crystal; space group; system; method; remark; formation energy per atom [eV per atom]
ScTaPd2Si2; R3m; -; BLYP; -; -0.55
cubic SnAuNi2; Fm-3m, #225; -; r²SCAN; -; -0.06
monoclinic Mo2W2S7Se; Pm, #6; -; vdW-DF2; doubtful: it includes the strain energy of another functional's geometry; -0.90
monoclinic PtVTe4; P2/m, #10; -; PBE+D3(BJ); -; -0.27
GaBNAs; P-6m2; -; PBE+D3(BJ); -; 0.18
Bi3SbTe6; -; ultrathin sheet; LAK; doubtful: it includes the strain energy of another functional's geometry; -0.07
tetragonal Ti3GeO8; P4/mmm, #123; -; PBE; -; -2.31
hexagonal NbTa2P3; P-62m, #189; -; r²SCAN; doubtful: it includes the strain energy of another functional's geometry; -1.02
trigonal Sn2NiPd; P-3m1, #164; -; PBE; -; -0.37
orthorhombic TaPb2LaO6; Pmm2, #25; -; PBEsol; -; -2.26
orthorhombic Hf3SiO8; Cmmm, #65; -; MACE-MPA-0 (machine-learned potential); -; -3.38
MgHg4SSe4; Imm2; -; PBEsol; -; -0.41
trigonal Cu3NiPt; P3m1, #156; -; PET-OMat-S (machine-learned potential); -; 0.15
orthorhombic Ru3CoSi8; Cmmm, #65; -; PBE; -; -0.31
monoclinic SrC2N2S2; C2/c, #15; -; PBE; doubtful: it includes the strain energy of another functional's geometry; -0.48
GeScSbSe4; I-4m2; -; PBEsol; -; -0.67
tetragonal CuPbCeO4; I4mm, #107; -; PBEsol; -; -1.95
Be3ZnO4; Amm2; -; PBE; -; -2.29
InSbSTe2; -; sheet; PBE; -; -0.22
trigonal SnPdNiAg; P3m1, #156; -; PET-OMat-S (machine-learned potential); -; 0.13
EuPdCdIn; F-43m; -; MACE-MPA-0 (machine-learned potential); -; -0.38
rhombohedral GaIn3NAs3; R3m, #160; -; PBE; -; 0.08
TiTaCN; R3m; -; PBE; -; -1.11
orthorhombic Al3YLa2O9; Cmmm, #65; -; PBEsol; doubtful: it includes the strain energy of another functional's geometry; -3.34